{"compound": "Cs2PdF4", "space_group": "P4/mmm", "method": "r²SCAN+rVV10", "calculated density [g/cm^3]": 4.49, "E_coh [eV per atom]": 3.77}